Simulation summary

HSE03 run on NiRhSi4 (P4/mmm) (remark: doubtful: it includes the strain energy of another functional's geometry) finished: ΔH_mix relative to NiSi2 (Fm-3m) and RhSi2 (Fm-3m) = -37.47 meV/atom